r2SCAN run on GeSi₂As₄ (space group I4̄2m, tetragonal) finished: calculated smallest direct gap = 0.72 eV
HSE06 run on AgCu₂GeF₈ (space group P1̄, triclinic) finished: calculated smallest direct gap = 0.55 eV
HSE06 run on TlNi₃O₆ (space group C2/m, monoclinic) finished: calculated smallest direct gap = 1.90 eV, calculated band gap in the presence of spin-orbit coupling = 1.72 eV
HSE06 run on Ra3Ti2O7 (space group I4/mmm) finished: calculated smallest direct gap = 3.25 eV, calculated band gap in the presence of spin-orbit coupling = 3.05 eV, calculated direct band gap with SOC = 3.05 eV
HSE06 run on Cs₂AgBiF₆ (space group Fm3̄m, cubic) finished: calculated smallest direct gap = 5.17 eV, calculated band gap in the presence of spin-orbit coupling = 3.76 eV, calculated direct band gap with SOC = 4.26 eV
r2SCAN+rVV10 run on NaPb₂LaSe₄ (space group P2/m, monoclinic) finished: calculated smallest direct gap = 1.69 eV, calculated band gap in the presence of spin-orbit coupling = 1.25 eV
HSE06 run on Th₃PuO₈ (space group R3̄m, rhombohedral) finished: calculated smallest direct gap = 2.93 eV
GW (G₀W₀@r2SCAN) run on CaMoF₆ (space group R3̄, rhombohedral) finished: calculated smallest direct gap = 4.13 eV, calculated band gap in the presence of spin-orbit coupling = 3.93 eV, VBM splitting between the two spin channels = 4.53 eV, energy separation between the spin-up and spin-down conduction band minima = 0.86 eV, quasiparticle renormalization factor Z at the VBM = 0.78, spectral weight of the quasiparticle peak at the CBM = 0.79
HSE06 run on ScPaI₆ (space group C2/m, monoclinic) finished: calculated smallest direct gap = 1.09 eV
r2SCAN+rVV10 run on Rb₂CeP₂S₇ (space group C2, monoclinic) finished: calculated smallest direct gap = 0.92 eV
HSE06 run on NbBr4 (space group C2/m) finished: calculated smallest direct gap = 1.80 eV, calculated band gap in the presence of spin-orbit coupling = 1.75 eV
HSE06 run on Sr₆Te₅ (space group C2/m, monoclinic) finished: calculated smallest direct gap = 0.68 eV, calculated band gap in the presence of spin-orbit coupling = 0.60 eV, calculated direct band gap with SOC = 0.67 eV
HSE06 run on cubic perovskite CaTiO₃ finished: calculated smallest direct gap = 3.91 eV, calculated band gap in the presence of spin-orbit coupling = 3.39 eV [expt.: CaTiO3 (orthorhombic perovskite, Pnma): smallest direct gap = 3.5 eV (Gamma-Gamma, approximate); CaTiO3 (orthorhombic, Pnma): band gap = 3.6 eV]
r2SCAN+U+rVV10 run on RbBa₂CrCl₈ (space group P1̄, triclinic) finished: calculated smallest direct gap = 2.40 eV
HSE06 run on C16H28Cu4I4N4O2S2 (space group P-1) finished: calculated smallest direct gap = 4.15 eV, calculated band gap in the presence of spin-orbit coupling = 4.06 eV, calculated direct band gap with SOC = 4.06 eV
r2SCAN+U run on Li₄Ni₃Mn₃Te₂O₁₆ (space group Cm, monoclinic) finished: calculated smallest direct gap = 1.05 eV, calculated band gap in the presence of spin-orbit coupling = 0.61 eV
HSE06 run on Na₂TlTbCl₆ (space group R3, rhombohedral) (remark: 4f levels left out) finished: calculated smallest direct gap = 5.48 eV
HSE06 run on Ta4Ir5Sb5 (space group I-4) finished: calculated smallest direct gap = 2.06 eV, calculated band gap in the presence of spin-orbit coupling = 1.54 eV, calculated direct band gap with SOC = 1.93 eV
HSE06 run on Sr₂LaV₃O₉ (space group C2/m, monoclinic) finished: calculated smallest direct gap = 1.43 eV
r2SCAN+rVV10 run on K3GeSe3 (space group C2/m) finished: calculated smallest direct gap = 2.35 eV
HSE06 run on Tl₂U₃SbO₁₂ (space group C2/m, monoclinic) finished: calculated smallest direct gap = 2.91 eV
HSE06 run on SrAuScTe₃ (space group Pnma, orthorhombic) finished: calculated smallest direct gap = 1.00 eV, calculated band gap in the presence of spin-orbit coupling = 0.85 eV, calculated direct band gap with SOC = 0.85 eV
HSE06 run on NaYZn₂F₈ (space group I422, tetragonal) finished: calculated smallest direct gap = 7.39 eV, calculated band gap in the presence of spin-orbit coupling = 7.11 eV
r2SCAN+rVV10 run on CsNa₃I₄ (space group Cmmm, orthorhombic) finished: calculated smallest direct gap = 3.94 eV, calculated band gap in the presence of spin-orbit coupling = 3.65 eV
HSE06 run on GaSbI (space group C2/m, monoclinic) finished: calculated smallest direct gap = 1.22 eV, calculated band gap in the presence of spin-orbit coupling = 1.12 eV, calculated direct band gap with SOC = 1.16 eV
HSE06 run on FeInGaO₄ (space group Imma, orthorhombic) finished: calculated smallest direct gap = 1.24 eV
HSE06 run on Rb₂ZnU₂S₆ (space group C2/m, monoclinic) finished: calculated smallest direct gap = 2.39 eV
HSE06 run on θ-Al₂O₃ finished: calculated smallest direct gap = 6.88 eV, calculated band gap in the presence of spin-orbit coupling = 6.57 eV [expt.: band gap = 7.4 eV (θ); Al2O3 (hR10, R-3c): band gap = 8.7 eV (ceramic, >99% purity)]
r2SCAN run on Na₅GeP₃ (space group P2₁/c, monoclinic) finished: calculated smallest direct gap = 1.43 eV
HSE06 run on C₂H₃InO₅ (space group I4̄2d, tetragonal) finished: calculated smallest direct gap = 6.36 eV, calculated band gap in the presence of spin-orbit coupling = 6.31 eV
HSE06 run on Sr₂GdRuO₆ (space group P2₁/c, monoclinic) finished: calculated smallest direct gap = 2.36 eV
HSE06 run on Mg2CoWO6 (space group R3) finished: calculated smallest direct gap = 3.55 eV, calculated band gap in the presence of spin-orbit coupling = 3.45 eV